Simulation summary

silicon substituted for carbon near the interface of SiO₂ with the (11̄00) face of 4H-SiC, 0.7 Å into the 4H-SiC from interface 1, at a site bonded to 4 Si by hybrid DFT (HSE06) (remark: one site in one model; shallow levels aren't counted; includes a wider rearrangement of the stack; a charge may be bound only by the small cell) => q(EF = E_VBM), 4H-SiC 2 e, equilibrium charge state at EF = EC in 4H-SiC 0.00 e